{"formula": "amorphous In-Ga-Zn-O (In:Ga:Zn = 10:1:1)", "case": "O atom (bonded to 4 In; 2.88 Å from the defect) at an O vacancy (charge 0; the missing O was bonded to 2 In and 1 Zn; nearest metals In at 1.7 Å, In at 1.9 Å, Zn at 2.1 Å, In at 3.4 Å and In at 3.5 Å)", "xc": "HSE06 on r2SCAN geometries", "remark": "such values missed their lab check; a learned potential made the glass; it may ionize in a larger cell", "quadrupole coupling C_Q of ¹⁷O [MHz]": -0.98}